Calculated properties

Q: What does GGA-PBE give for AuIn [P3m1] (-2% biaxial strain in the (0001) plane)?
A: The lattice parameter along the a axis is 3.530 angstrom, the c-axis lattice parameter is 25.24 angstrom, the mass per unit volume is 11.40 g/cm^3, the mean nearest-neighbour (NN) spacing is 2.889 angstrom, the shortest Au nearest-neighbour distance is 2.804 angstrom and the longest Au–neighbour distance in the first coordination sphere is 2.889 angstrom.

Q: What does GFN1-xTB (tight binding) give for Ti2CN [P4/mmm] (+1.6% uniaxial strain along [100]) (remark: without LO-TO splitting)?
A: The highest optical phonon frequency at Γ is 513 cm^-1.

Q: What does GGA-PBEsol give for orthorhombic MoSb₂ [Pnnm, #58]?
A: The mean density of states in a window of roughly ±0.4 eV centred on E_F is 0.880 states/eV per atom.

Task: estimate the PET-OMat-S+D3(BJ) (machine-learned potential) result for tetragonal Te₅Tl₂ [I4/m, #87].
Answer: cell volume per atom 33.7 A^3/atom

Q: What does GGA-PBE give for SrAl2TiO6 [I-42m] (remark: doubtful: it includes the strain energy of another functional's geometry)?
A: The enthalpy of formation is -2.78 eV per atom.

Q: What does rev-vdW-DF2 give for hexagonal Ba₃SeTe₂ [P-6m2, #187]?
A: The c13 is 20.60 GPa, the c33 is 67.05 GPa and the c44 is 21.03 GPa.

Task: estimate the GGA-PBE result for orthorhombic O₆Pb₂ScTa [Pmm2, #25].
Answer: enthalpy of formation -2.36 eV per atom

Task: estimate the GGA-PBEsol result for tetragonal AlO₆Pb₂Ta [P4/mmm, #123] (+1.5% shear strain between [001] and [110]) (remark: doubtful: the differences between the cells may be largely numerical noise or rounding).
Answer: conduction-band effective mass 0.41 m₀

Task: estimate the r2SCAN meta-GGA result for rhombohedral Ga₂STe [R-3m, #166].
Answer: enthalpy of formation -0.26 eV per atom

Q: What does GGA-PBEsol give for rhombohedral GeN₈Si₅ [R-3m, #166] (remark: without LO-TO splitting)?
A: The highest optical phonon frequency at Γ is 927 cm^-1.

Task: estimate the GGA-PBE result for rhombohedral Fe₄Si₃Sn [R3, #146] (+1% uniaxial strain along [0001], other dimensions held).
Answer: mean nearest-neighbour (NN) spacing 2.349 angstrom, shortest Sn nearest-neighbour distance 2.540 angstrom and longest Sn–neighbour distance in the first coordination sphere 2.911 angstrom

Task: estimate the WC result for rhombohedral SSe₄Zn₅ [R3m, #160] (+1% biaxial strain in the (0001) plane, other dimensions held).
Answer: harmonic mean of the directional hole effective masses 0.262 m₀, energy difference ΔE with respect to the unstrained lattice 2.344 meV per atom and half-trace of the in-plane stress tensor (compression negative) 1.671 GPa

Q: What does GGA-PBE give for rhombohedral In₄P₂Sr [R-3m, #166] (on the lattice of Li4SrP2)?
A: The calculated energy gap is 0.00 eV.

Task: estimate the GGA-PBE result for tetragonal Li₂NbO₆Ta [P4mm, #99].
Answer: static dielectric constant ε_0 42.0

Q: What does PET-OMAD-S (machine-learned potential) give for tetragonal C₂TaZr [P4/mmm, #123]?
A: The cell volume per atom is 11.7 A^3/atom.

Task: estimate the WC result for In2ClBr [R-3m] (remark: without LO-TO splitting).
Answer: highest optical phonon frequency at Γ 124 cm^-1

Q: What does HSE06 hybrid DFT give for PX-phase O₃PbTi?
A: The calculated energy gap is 3.47 eV.

Task: estimate the GGA-PBEsol result for TiFeCoNi [Pmm2].
Answer: mean density of states in a window of roughly ±0.2 eV centred on E_F 0.935 states/eV per atom, mean Fermi velocity ⟨v_F⟩ 2.455 10⁵ m/s, spin polarization P close to the Fermi level -56.17 % and largest atomic spin magnetic moment 2.478 μ_B

Task: estimate the PET-OMat-S (machine-learned potential) result for trigonal Ga₂InN₃ [P3m1, #156] (+4.5% shear strain between [11-20] and [0001]).
Answer: energy difference ΔE with respect to the unstrained lattice 5.522 meV per atom and σ_shear 2.982 GPa

Task: estimate the GGA-PBE result for orthorhombic Co₂Fe₂Ge₂Sc [Pnnm, #58].
Answer: magnetic moment per atom 0.88 μB/atom

Q: What does r2SCAN meta-GGA give for C36 Co₂Nb (+0.8% uniaxial strain along [1-100])?
A: The mean density of states in a window of roughly ±0.4 eV centred on E_F is 1.425 states/eV per atom, the energy difference ΔE with respect to the unstrained lattice is 0.733 meV per atom and the uniaxial stress (+ tensile, − compressive) is 2.566 GPa.

Task: estimate the HSE06@PBE result for rhombohedral InNaSe₂ [R-3m, #166] (+2.4% uniaxial strain along [1-100], other dimensions held).
Answer: calculated direct gap E_g,dir 1.924 eV

Q: What does GGA-PBEsol give for cubic perovskite CsF₃Hg [Pm-3m, #221] (-1.2% biaxial strain in the (001) plane)?
A: The mass per unit volume is 6.851 g/cm^3, the mean nearest-neighbour (NN) spacing is 2.459 angstrom, the shortest Cs nearest-neighbour distance is 3.199 angstrom, the longest Cs–neighbour distance in the first coordination sphere is 3.235 angstrom and the perpendicular strain ε_⊥ along the (001) normal is 0.997 %.

Q: What does PET-OMat-S (machine-learned potential) give for FeCoPt2 [F-43m]?
A: The c11 is 114.6 GPa, the c12 is 229.4 GPa and the c44 is 51.82 GPa.

Task: estimate the GGA-PBEsol result for cubic MnZn₄ [Im-3m, #229] (remark: not the ground state).
Answer: magnetic moment per atom 0.00 μB/atom

Task: estimate the r²SCAN+D3(BJ) result for trigonal Hf₂PtSe₄Te₂ [P3m1, #156].
Answer: calculated energy gap 0.00 eV

Q: What does HSE06 hybrid DFT give for In2Ga2P3As [R3m] (+3% uniaxial strain along [0001])?
A: The calculated direct gap E_g,dir is 0.778 eV.

Q: What does GGA-PBE give for tetragonal AlCoInRu [P4mm, #99]?
A: The enthalpy of formation is -0.21 eV per atom.

Q: What does DFT-LDA give for orthorhombic Al₂AsGaN₂ [Imm2, #44]?
A: The mean density of states in a window of roughly ±0.2 eV centred on E_F is 0.136 states/eV per atom.

Q: What does DFT-LDA give for cubic CaO₃Ru [Pm-3m, #221] (on the lattice of CaSnO3)?
A: The magnetic moment per atom is 0.33 μB/atom.

Q: What does r2SCAN meta-GGA give for CdP4 [P41212]?
A: The enthalpy of formation is -0.13 eV per atom.

Task: estimate the PET-OMat-S (machine-learned potential) result for ZnSiN2 [P3m1] (+2.4% biaxial strain in the (0001) plane, other dimensions held).
Answer: energy difference ΔE with respect to the unstrained lattice 14.71 meV per atom and half-trace of the in-plane stress tensor (compression negative) 8.716 GPa